According to HSE06-D3(BJ)//r2SCAN+rVV10, MoF6 adsorbed on a full inhibitor layer of (dimethylamino)trimethylsilane (bound by SiMe3(NMe2) + H* → SiC3H9* + C2H7N; 2.8 per nm²) on amorphous SiO2 with 4.1 OH per nm² (1.45 nm² cell) (remark: not checked against measurements; one patch of a glass that a learned potential made; the slab has a lower form) has a molecular adsorption energy (negative if bound) of -0.37 eV.